Relaxed structures from a DFT study of interstitial Ru in Al7BN8 (Cm)

They can include metastable forms and reference structures, such as a clean host or a free molecule. Learned potentials proposed many of the starting structures, and made any amorphous part.

A periodic cell (Al42B6N48Ru, charge +5, atomic moments summing to 2.6 μB), relaxed in r2SCAN with forces of up to 0.17 eV/Å left:
97
Lattice="9.7657 0 0.0055 4.8829 -9.1373 0.0027 -0.0177 0 -10.5579" pbc="T T T"
N 7.992 -9.102 -10.542
Al 9.85 -9.057 -10.54
Al 9.672 -6.048 -10.534
N 2.959 -2.974 -10.482
N 7.815 -3.073 -10.371
Al 7.057 -4.652 -9.687
Al 3.093 -4.586 -9.661
Al 7.24 -1.388 -9.727
N 5.454 -7.708 -9.603
Al 7.342 -7.652 -9.618
Al 12.218 -7.562 -9.626
N 10.35 -7.528 -9.613
N 5.203 -4.564 -9.623
N 10.282 -4.518 -9.579
N 10.422 -1.595 -9.645
N 5.414 -1.484 -9.59
Al 2.626 -1.392 -9.549
Ru 8.95 -3.14 -8.763
N 8.183 -1.413 -8.054
N 2.988 -4.413 -7.853
N 7.942 -7.698 -7.78
Al 9.828 -7.666 -7.849
Al 4.953 -7.553 -7.826
Al 10.905 -4.737 -7.833
Al 4.864 -4.556 -7.752
N 7.688 -4.357 -7.791
Al 4.949 -1.483 -7.797
Al 10.147 -1.271 -7.816
N 12.811 -7.511 -7.725
N 3.022 -1.247 -7.724
N 10.384 -3.039 -7.105
N 5.531 -6.045 -6.974
Al 2.55 -2.853 -6.956
N 5.591 -0.02 -6.973
Al 7.425 -0.049 -6.967
N 5.781 -8.975 -6.916
B 7.395 -9.009 -6.911
N 10.69 -6.267 -6.901
Al 7.378 -6.125 -6.948
N 5.637 -3.048 -6.93
B 12.168 -6.579 -6.705
B 7.077 -3.372 -6.717
N 7.897 -9.1 -5.375
N 12.763 -6.213 -5.364
N 7.792 -3.118 -5.42
Al 9.712 -3.086 -5.324
N 3.081 -3.048 -5.252
Al 4.992 -9.122 -5.21
Al 4.9 -6.129 -5.232
N 7.99 -6.093 -5.237
Al 9.844 -6.134 -5.209
Al 4.937 -3.044 -5.155
N 8.011 -0.056 -5.242
Al 4.906 -0.003 -5.24
Al 2.458 -4.597 -4.446
N 10.352 -4.564 -4.408
N 10.341 -1.581 -4.416
Al 2.46 -1.514 -4.419
N 10.372 -7.651 -4.308
Al 12.239 -7.731 -4.286
N 5.502 -7.605 -4.317
Al 7.375 -7.588 -4.322
Al 7.333 -4.652 -4.297
N 5.463 -4.606 -4.335
N 5.494 -1.509 -4.335
Al 7.352 -1.527 -4.34
Al 4.941 -7.651 -2.564
Al 4.953 -4.562 -2.562
Al 9.803 -4.609 -2.618
N 3.028 -4.427 -2.602
N 3.036 -1.677 -2.6
Al 4.972 -1.523 -2.573
Al 9.805 -1.508 -2.622
N 12.788 -7.753 -2.488
Al 9.814 -7.593 -2.544
N 7.902 -7.48 -2.482
N 7.902 -4.697 -2.478
N 7.911 -1.429 -2.494
B 2.419 -3.049 -2.242
N 10.669 -3.06 -1.928
N 10.57 -9.127 -1.714
B 12.199 -9.1 -1.713
N 5.684 -6.106 -1.735
B 7.303 -6.126 -1.718
N 10.39 -6.062 -1.675
Al 12.222 -6.091 -1.715
Al 7.389 -3.055 -1.682
N 5.54 -3.044 -1.685
N 0.647 -0.041 -1.714
Al 2.48 -0.014 -1.713
N 12.726 -9.095 -0.153
N 7.778 -6.087 -0.083
Al 10.885 -3.097 -0.131
Al 4.993 -6.218 -0.025
N 12.896 -6.128 -0.001
Al 4.857 -2.939 -0.017
Al 9.735 -0.054 -0.012

A periodic cell (Al42B6N48Ru, charge +3, atomic moments summing to 0.9 μB), relaxed in r2SCAN with forces of up to 0.26 eV/Å left:
97
Lattice="9.7657 0 0.0055 4.8829 -9.1373 0.0027 -0.0177 0 -10.5579" pbc="T T T"
N 7.995 -9.092 -10.527
Al 9.866 -9.09 -10.526
Al 4.976 -6.102 -10.542
Al 9.726 -6.081 -10.534
N 12.876 -6.072 -10.533
N 8.024 -3.026 -10.487
Al 2.607 -4.48 -9.828
Al 7.225 -4.574 -9.695
N 5.391 -4.516 -9.655
Al 2.546 -1.461 -9.664
Al 7.326 -1.415 -9.718
N 5.454 -7.641 -9.599
Al 7.349 -7.625 -9.622
N 10.369 -7.556 -9.601
Al 12.24 -7.546 -9.623
N 10.412 -4.567 -9.622
N 10.399 -1.555 -9.622
N 5.469 -1.519 -9.619
Ru 9.043 -3.143 -8.598
N 2.968 -4.263 -8.012
N 8.135 -1.321 -8.019
Al 4.838 -4.505 -7.877
N 7.929 -7.655 -7.78
Al 9.816 -7.635 -7.845
Al 4.94 -7.515 -7.823
Al 10.888 -4.66 -7.788
Al 4.958 -1.465 -7.837
N 3.03 -1.218 -7.795
Al 10.034 -1.224 -7.799
N 12.797 -7.472 -7.709
N 7.683 -4.353 -7.744
N 10.446 -9.126 -6.97
Al 7.339 -6.076 -6.958
N 5.483 -5.988 -6.992
N 10.43 -2.968 -6.994
Al 2.566 -2.786 -6.963
Al 7.399 -0.03 -6.958
B 7.386 -8.99 -6.947
N 5.78 -8.943 -6.927
N 10.688 -6.225 -6.899
N 5.631 -3.027 -6.942
B 12.155 -6.555 -6.689
B 7.084 -3.355 -6.724
N 7.888 -9.093 -5.381
N 12.751 -6.16 -5.354
N 7.794 -3.084 -5.39
Al 9.716 -3.041 -5.277
Al 4.999 -9.084 -5.211
Al 9.775 -9.119 -5.244
Al 4.889 -6.082 -5.245
N 7.983 -6.071 -5.244
Al 9.84 -6.1 -5.207
N 3.093 -3.018 -5.248
Al 4.95 -3.021 -5.172
N 8.01 -0.012 -5.231
Al 2.472 -4.532 -4.374
N 10.361 -4.539 -4.393
Al 2.477 -1.507 -4.36
N 10.356 -1.53 -4.393
Al 12.243 -7.692 -4.281
N 5.5 -7.562 -4.317
Al 7.375 -7.569 -4.333
N 10.37 -7.625 -4.312
N 5.464 -4.58 -4.33
Al 7.334 -4.625 -4.296
N 5.49 -1.479 -4.336
Al 7.351 -1.492 -4.338
Al 9.833 -4.58 -2.613
Al 4.948 -4.544 -2.552
N 3.046 -1.608 -2.552
Al 4.964 -1.494 -2.565
Al 9.824 -1.472 -2.617
N 12.803 -7.731 -2.49
Al 4.956 -7.606 -2.549
Al 9.822 -7.579 -2.541
N 7.911 -7.453 -2.493
N 7.922 -4.683 -2.49
N 3.038 -4.425 -2.543
N 7.923 -1.393 -2.507
N 10.618 -3.021 -1.864
B 2.494 -2.987 -1.82
N 5.542 -9.136 -1.7
Al 7.381 -9.114 -1.699
N 10.586 -9.104 -1.711
B 12.215 -9.079 -1.701
N 5.706 -6.075 -1.715
B 7.328 -6.093 -1.708
N 10.417 -6.053 -1.688
Al 12.257 -6.078 -1.71
N 5.562 -3.019 -1.712
Al 7.395 -3.03 -1.707
N 12.742 -9.073 -0.156
N 2.982 -2.956 -0.245
Al 10.054 -3.042 -0.165
N 7.847 -6.073 -0.088
Al 14.628 -9.126 0.007
Al 4.88 -2.991 -0.029

A periodic cell (Al42B6N48Ru, charge -2), relaxed in r2SCAN with forces of up to 0.25 eV/Å left:
97
Lattice="9.7657 0 0.0055 4.8829 -9.1373 0.0027 -0.0177 0 -10.5579" pbc="T T T"
N 12.846 -6.099 -10.461
Al 4.904 -6.108 -10.392
N 7.774 -6.113 -10.37
Al 2.489 -1.529 -9.688
N 5.491 -1.542 -9.678
Al 7.371 -1.532 -9.702
N 10.376 -1.522 -9.66
N 5.463 -7.684 -9.597
Al 7.334 -7.73 -9.573
N 10.339 -7.602 -9.631
Al 12.213 -7.597 -9.627
Al 2.454 -4.599 -9.634
N 10.346 -4.596 -9.632
N 5.469 -4.526 -9.608
Al 7.343 -4.478 -9.588
Al 9.828 -7.64 -7.851
Al 9.829 -4.557 -7.851
N 7.909 -1.627 -7.881
Al 9.823 -1.552 -7.881
Al 4.938 -1.512 -7.9
N 3.026 -1.431 -7.861
N 7.913 -7.799 -7.793
Al 4.93 -7.637 -7.835
N 12.789 -7.504 -7.792
N 3.023 -4.698 -7.799
Al 4.93 -4.566 -7.844
N 7.914 -4.41 -7.812
Al 7.4 -6.1 -7.052
N 5.684 -3.026 -7.055
B 7.347 -3.004 -7.058
N 5.556 -6.1 -7.028
N 10.596 -6.101 -7.039
B 12.223 -6.106 -6.999
Al 2.479 -3.047 -6.989
N 10.409 -3.043 -6.991
N 0.809 -0.03 -7.032
B 2.467 -0.048 -7.025
N 5.535 -0.022 -7.01
Al 7.372 -0.023 -6.989
N 7.84 -2.986 -5.585
N 2.976 -0.062 -5.522
N 8.071 -6.091 -5.356
N 12.807 -6.112 -5.445
Al 9.769 -9.127 -5.267
Al 4.907 -6.105 -5.304
N 3.154 -3.022 -5.29
Al 5.002 -3.002 -5.293
Al 0.124 -0.046 -5.272
N 8.035 -0.039 -5.278
Al 9.949 -6.094 -5.249
Al 9.739 -3.091 -5.236
Al 7.33 -4.49 -4.554
Al 7.362 -7.662 -4.506
Al 12.342 -7.655 -4.389
N 5.478 -7.615 -4.387
N 10.503 -7.647 -4.432
Al 2.607 -4.552 -4.4
N 5.447 -4.569 -4.42
N 10.547 -4.56 -4.445
Al 2.505 -1.559 -4.366
N 10.385 -1.568 -4.352
N 5.516 -1.496 -4.361
Al 7.411 -1.533 -4.35
N 8.249 -3.819 -3.093
N 8.144 -8.123 -2.923
Ru 7.943 -5.948 -2.82
Al 9.904 -7.602 -2.659
Al 9.93 -4.579 -2.675
Al 5.006 -7.641 -2.564
Al 5.04 -4.588 -2.578
Al 9.82 -1.571 -2.582
Al 4.972 -1.518 -2.587
N 12.856 -7.704 -2.532
N 3.107 -4.485 -2.533
N 3.067 -1.784 -2.515
N 7.924 -1.236 -2.49
Al 7.426 -2.929 -1.779
Al 2.529 -0.134 -1.764
N 10.637 -9.119 -1.741
B 12.25 -9.097 -1.741
N 10.523 -6.11 -1.662
Al 12.338 -6.096 -1.676
B 2.502 -3.089 -1.747
N 10.666 -3.074 -1.735
N 5.589 -3.048 -1.731
N 0.689 -0.037 -1.725
N 5.563 -6.118 -1.541
B 7.103 -6.022 -1.176
N 12.768 -9.11 -0.108
N 3.014 -3.081 -0.114
Al 9.898 -9.126 -0.017
Al 9.731 -6.097 -0.013
Al 4.897 -3.058 -0.022
Al 9.91 -3.071 -0.015
N 8.025 -3.049 -0.022
N 3.131 -0.015 -0.011
Al 9.771 -0.013 -0.011

A periodic cell (Al42B6N48Ru, charge +2), relaxed in r2SCAN with forces of up to 0.23 eV/Å left:
97
Lattice="9.7657 0 0.0055 4.8829 -9.1373 0.0027 -0.0177 0 -10.5579" pbc="T T T"
N 7.999 -9.092 -10.524
Al 9.873 -9.096 -10.522
Al 14.611 -9.132 -10.54
Al 4.983 -6.094 -10.538
Al 9.723 -6.072 -10.534
N 12.882 -6.077 -10.538
N 8.024 -3.033 -10.504
Al 2.601 -4.48 -9.831
N 10.438 -4.577 -9.661
N 5.386 -4.513 -9.659
Al 2.539 -1.462 -9.659
Al 7.353 -1.435 -9.702
N 5.454 -7.637 -9.602
Al 7.349 -7.622 -9.617
N 10.367 -7.556 -9.607
Al 12.239 -7.545 -9.62
Al 7.236 -4.549 -9.639
N 5.482 -1.518 -9.62
N 10.405 -1.546 -9.63
Ru 9.088 -3.143 -8.621
N 2.957 -4.268 -8.011
N 8.143 -1.294 -8.014
Al 4.84 -4.507 -7.878
N 7.931 -7.658 -7.775
Al 9.818 -7.63 -7.847
Al 4.94 -7.52 -7.823
Al 10.839 -4.639 -7.801
Al 4.97 -1.462 -7.837
N 3.048 -1.22 -7.795
Al 10.027 -1.228 -7.795
N 12.794 -7.458 -7.706
N 7.644 -4.4 -7.733
N 10.448 -9.116 -6.966
B 7.391 -8.994 -6.952
Al 7.341 -6.07 -6.953
N 5.472 -5.998 -6.984
N 10.448 -2.95 -6.972
Al 2.561 -2.787 -6.962
Al 7.403 -0.023 -6.965
N 5.787 -8.944 -6.924
N 10.681 -6.215 -6.899
N 5.619 -3.024 -6.942
B 7.081 -3.388 -6.764
B 12.149 -6.536 -6.698
N 7.886 -9.094 -5.373
N 12.742 -6.16 -5.352
N 7.785 -3.093 -5.397
Al 9.71 -3.042 -5.289
Al 5 -9.09 -5.213
Al 9.772 -9.119 -5.247
Al 4.882 -6.085 -5.247
N 7.979 -6.083 -5.231
Al 9.836 -6.095 -5.205
N 3.098 -3.02 -5.242
Al 4.953 -3.02 -5.178
N 8.01 -0.008 -5.232
Al 2.465 -4.53 -4.377
N 10.355 -4.535 -4.386
Al 2.472 -1.512 -4.363
N 10.35 -1.534 -4.385
Al 12.24 -7.694 -4.282
N 5.495 -7.564 -4.316
Al 7.371 -7.572 -4.324
N 10.368 -7.626 -4.315
N 5.462 -4.582 -4.332
Al 7.336 -4.626 -4.3
N 5.492 -1.478 -4.338
Al 7.354 -1.497 -4.349
Al 9.832 -4.581 -2.607
Al 4.949 -4.543 -2.554
N 3.048 -1.605 -2.554
Al 4.967 -1.496 -2.567
Al 9.822 -1.47 -2.612
N 12.804 -7.727 -2.491
Al 4.956 -7.608 -2.547
Al 9.82 -7.58 -2.544
N 7.911 -7.458 -2.484
N 7.921 -4.683 -2.492
N 3.04 -4.428 -2.547
N 7.92 -1.394 -2.514
N 10.626 -3.019 -1.869
B 2.498 -2.984 -1.813
N 5.539 -9.132 -1.695
Al 7.379 -9.115 -1.694
N 10.584 -9.104 -1.713
B 12.217 -9.083 -1.701
N 5.704 -6.075 -1.716
B 7.327 -6.085 -1.697
N 10.414 -6.062 -1.692
Al 12.254 -6.075 -1.709
N 5.564 -3.019 -1.722
Al 7.398 -3.032 -1.693
N 12.739 -9.074 -0.158
N 3 -2.951 -0.247
Al 10.04 -3.043 -0.172
N 7.84 -6.066 -0.079
Al 4.894 -2.99 -0.031

A periodic cell (Al105B15N120Ru, charge +2), relaxed in r2SCAN:
241
Lattice="9.7746 -9.1373 5.2844 -9.7746 -9.1373 -5.2844 4.8652 -9.1373 -10.5552" pbc="T T T"
Al 0.039 -22.823 -13.149
Al 0.04 -19.798 -13.144
N -1.873 -19.663 -13.087
N -1.862 -16.885 -13.088
Al 0.028 -16.815 -13.15
Al -4.845 -16.745 -13.14
N 0.808 -21.311 -12.304
B -2.456 -18.29 -12.285
N 0.643 -18.299 -12.272
N -4.256 -15.248 -12.258
N 0.913 -15.393 -12.199
Al -2.41 -15.287 -12.246
N 2.964 -21.32 -10.683
N -1.921 -18.273 -10.697
N 2.973 -15.329 -10.656
N -1.98 -12.252 -10.687
Al -0.025 -18.288 -10.556
Al -0.059 -12.194 -10.572
Al 4.879 -27.392 -10.544
N 3.106 -24.36 -10.537
Al 0.116 -21.318 -10.549
N 3.122 -18.305 -10.515
N -1.778 -15.251 -10.522
Al 0.076 -15.253 -10.489
Al -4.933 -15.239 -10.549
N 3.118 -12.17 -10.537
N 0.591 -13.686 -9.664
Al 2.472 -13.677 -9.662
N 5.46 -13.734 -9.652
N 0.577 -10.69 -9.658
N 5.485 -25.893 -9.628
Al 2.48 -22.87 -9.648
N 5.42 -22.814 -9.646
N 0.611 -19.774 -9.647
Al 2.484 -19.795 -9.627
N 5.508 -19.831 -9.623
Al 2.474 -16.861 -9.564
N 0.597 -16.798 -9.618
N -4.299 -16.733 -9.637
Al -2.423 -16.745 -9.64
N 5.493 -16.737 -9.64
Al -2.44 -13.792 -9.593
N -4.314 -13.744 -9.622
Al 2.473 -10.672 -9.635
N 5.483 -10.623 -9.638
N 8.164 -19.527 -8.04
Al 4.913 -22.893 -7.859
Al 0.074 -19.797 -7.879
Al 4.964 -16.768 -7.854
Al 9.809 -16.654 -7.851
Al 0.063 -13.715 -7.863
Al 4.935 -13.695 -7.868
Al -4.831 -10.661 -7.853
Al 4.936 -10.667 -7.865
Al 0.045 -10.646 -7.868
N 3.014 -22.977 -7.796
Al 4.969 -19.792 -7.841
N 3.054 -19.684 -7.79
N 3.045 -16.892 -7.769
Al 0.05 -16.744 -7.845
N -1.863 -16.623 -7.804
N 7.902 -16.545 -7.796
N -1.857 -13.834 -7.792
N 7.899 -13.805 -7.817
Al -4.85 -13.695 -7.844
N 3.016 -13.588 -7.826
N -6.75 -10.767 -7.803
N 3.016 -10.78 -7.805
N -1.87 -10.537 -7.818
N 3.017 -7.484 -7.793
N 7.672 -22.725 -7.729
N 0.665 -21.309 -7.026
Al 2.497 -21.323 -6.984
N 10.455 -21.242 -6.976
N 0.822 -18.274 -7.016
B 2.456 -18.275 -6.976
N 5.565 -18.282 -6.992
Al 7.41 -18.211 -7.004
N -4.08 -15.23 -7.016
B -2.446 -15.23 -6.99
N 0.648 -15.227 -7.002
Al 2.49 -15.227 -6.982
N 5.689 -15.222 -7.03
B 7.328 -15.212 -7.019
N 10.416 -15.172 -6.989
B -7.336 -12.162 -7.005
N -4.247 -12.179 -7.001
Al -2.405 -12.179 -6.988
N 0.804 -12.179 -7.031
B 2.432 -12.176 -7.01
N 5.522 -12.181 -7.015
Al 7.361 -12.175 -6.995
N -4.075 -9.126 -7.019
B -2.452 -9.127 -7.011
N 0.634 -9.137 -7
Al 2.475 -9.134 -6.986
N 5.69 -9.136 -7.024
N 5.641 -21.359 -6.945
N 10.67 -18.085 -6.935
B 7.099 -21.716 -6.763
N 2.976 -18.271 -5.395
N 12.764 -18.243 -5.372
N -1.916 -15.221 -5.404
N 7.857 -15.225 -5.408
N -6.81 -12.17 -5.412
N 2.965 -12.182 -5.42
N -1.922 -9.129 -5.394
N 2.943 -6.087 -5.394
Al 4.877 -18.27 -5.28
N 8.013 -18.281 -5.263
Al 0.125 -18.247 -5.267
Al -0.013 -15.216 -5.283
N 3.13 -15.22 -5.262
Al 5.007 -15.229 -5.277
Al 9.755 -15.21 -5.275
Al -4.906 -12.179 -5.285
N -1.76 -12.178 -5.269
Al 0.116 -12.178 -5.269
Al 4.865 -12.183 -5.302
N 8.013 -12.178 -5.276
N -6.63 -9.122 -5.258
Al -4.755 -9.133 -5.261
Al -0.024 -9.141 -5.283
N 3.112 -9.131 -5.262
Al 4.988 -9.13 -5.275
Al 0.134 -6.092 -5.268
N 3.083 -21.316 -5.239
Al 4.936 -21.323 -5.191
Al 9.886 -18.238 -5.219
N 0.59 -19.799 -4.364
Al 2.478 -19.811 -4.358
Al 7.343 -19.765 -4.376
Al -2.391 -16.762 -4.365
N 5.49 -16.772 -4.362
Al 7.372 -16.779 -4.376
N 0.617 -16.71 -4.365
Al 2.497 -16.706 -4.369
N -4.283 -13.678 -4.37
Al -2.4 -13.664 -4.374
N 0.606 -13.721 -4.364
Al 2.485 -13.73 -4.38
N 5.495 -13.682 -4.394
Al 7.377 -13.672 -4.394
N 10.38 -13.719 -4.362
N -4.28 -10.683 -4.364
Al -2.399 -10.695 -4.376
N 5.486 -10.678 -4.399
Al 7.365 -10.689 -4.403
Al -7.278 -10.616 -4.376
N 0.605 -10.633 -4.368
Al 2.483 -10.63 -4.384
Al -7.283 -7.64 -4.373
Al -2.394 -7.577 -4.363
N 0.576 -7.64 -4.353
Al 2.467 -7.646 -4.375
N 0.572 -4.526 -4.379
Al 2.456 -4.535 -4.359
N 5.471 -19.77 -4.35
N 10.368 -16.7 -4.334
Al 12.249 -16.7 -4.347
N -4.269 -7.578 -4.349
N -1.9 -4.281 -2.744
Al 9.827 -16.756 -2.568
Al 0.095 -16.724 -2.586
Al 4.958 -16.729 -2.583
Al 0.077 -13.675 -2.585
Al 4.958 -13.732 -2.635
Al 9.85 -13.69 -2.592
N 7.937 -13.575 -2.552
N 7.933 -10.762 -2.574
Al 0.087 -10.671 -2.59
Al 4.946 -10.623 -2.638
Al 0.089 -7.604 -2.567
Al 4.935 -7.62 -2.576
Al 0.006 -4.504 -2.61
N 7.91 -16.879 -2.525
N -1.813 -16.798 -2.521
N 3.042 -16.603 -2.52
N 3.046 -13.821 -2.528
N -1.84 -13.555 -2.529
N -1.831 -10.81 -2.537
N 3.038 -10.535 -2.537
N 3.01 -7.714 -2.539
Al -3.783 -4.66 -2.53
N 3.009 -4.422 -2.522
N -1.844 -7.551 -2.444
N 5.748 -12.172 -1.878
B 7.395 -12.141 -1.828
N 0.673 -18.231 -1.707
Al 2.51 -18.25 -1.698
Al -2.388 -15.181 -1.705
N 0.836 -15.202 -1.736
B 2.454 -15.215 -1.731
N 5.544 -15.212 -1.71
Al 7.387 -15.228 -1.727
N 10.58 -15.225 -1.734
B 12.205 -15.229 -1.715
B -2.426 -12.193 -1.739
N 0.68 -12.172 -1.708
Al 2.517 -12.18 -1.712
Al -2.388 -9.246 -1.678
N 0.818 -9.132 -1.736
B 2.455 -9.102 -1.737
N 5.537 -9.144 -1.72
Al 7.379 -9.132 -1.719
Al 2.461 -6.062 -1.718
N 0.598 -6.04 -1.747
N 0.799 -3.01 -1.745
Al -2.299 -2.794 -1.697
B -2.486 -6.602 -1.438
N 7.898 -12.111 -0.255
Al 5.161 -12.197 -0.182
N 2.985 -9.095 -0.203
N 2.983 -15.214 -0.103
Al 0.104 -15.232 0.006
Al 4.873 -15.231 0.006
N 8.026 -15.232 0.013
Al -0.014 -12.172 -0.008
N 3.177 -12.186 0.036
Al 9.803 -12.15 -0.035
Al 0.131 -9.145 0.026
Al 4.873 -9.142 -0.006
N 8.018 -9.107 0.007
Al 0.019 -6.107 -0.003
N 3.119 -6.076 0.003
Al 5.001 -6.09 0.02
Al 0.142 -3.032 0.021
Al 7.51 -13.634 0.723
Al 2.502 -10.582 0.839
Al 2.397 -13.708 0.906
N 5.575 -13.73 0.895
N 5.553 -10.704 0.909
Al 7.459 -10.615 0.885
N 5.491 -7.651 0.929
Al 2.508 -7.566 0.903
Al 2.486 -4.588 0.903
Ru 4.23 -12.281 1.928
Al 9.871 -10.589 2.703
Al 5.172 -10.366 2.741
N 7.941 -10.359 2.751
B 7.411 -8.985 3.585
